The (110) facet of PtPb2 (I4/mcm) was studied in r²SCAN+rVV10, where its γ_surf equals 0.61 J/m^2.
Within r²SCAN+rVV10, the (110) facet of Hg8Cd3CrTe12 (P1) is found to have a γ_surf of 0.34 J/m^2.
The (110) surface of La3InTe6 (Pnnm) was studied in DFT (r2SCAN) (remark: may be polar), where its γ_surf equals 0.48 J/m^2.
Within DFT (r2SCAN), the (001) facet of Ba2Al7Si (P4mm) is found to have a γ_surf of 0.87 J/m^2.
Within DFT (r2SCAN), the (100) facet of Sr2Ni9Ge (Cmmm) is found to have a γ_surf of 1.48 J/m^2.
Within r²SCAN+rVV10, the (3-2-12) surface of Lu3Pt4 (R-3) is found to have a γ_surf of 1.71 J/m^2.
The (331) surface of Bi2Ti2O7 (Fd-3m) was studied in DFT (r2SCAN) (remark: perhaps lowered by a distortion), where its γ_surf equals 0.76 J/m^2.
The (10-12) facet of AlB2-type ThAl2 was studied in DFT (LDA), where its γ_surf equals 1.65 J/m^2.
The (121) facet of PdSe (P42/m) was studied in DFT (r2SCAN), where its γ_surf equals 0.73 J/m^2.
The (110) facet of Mg2ZrSn (P4/mmm) was studied in DFT (r2SCAN), where its γ_surf equals 1.23 J/m^2.
The (01-11) facet of Co2AlSi2 (P-3m1) (no spin) was studied in DFT (r2SCAN), where its γ_surf equals 1.82 J/m^2.
Within DFT (r2SCAN), the (110) facet of YVB4 (Pbam) is found to have a γ_surf of 2.76 J/m^2.
Within DFT (r2SCAN), the (131) facet of W3Al2Si4 (C2) is found to have a γ_surf of 2.22 J/m^2.
The (11-1) facet of Sc3ZrO (Cm) was studied in r²SCAN+rVV10, where its γ_surf equals 1.67 J/m^2.
The (010) facet of Mg16Ga7AlP8N32 (Cm) was studied in DFT (r2SCAN), where its γ_surf equals 1.97 J/m^2.
The (13-3) facet of HgCd2S3 (Cc) was studied in r²SCAN+rVV10, where its γ_surf equals 0.51 J/m^2.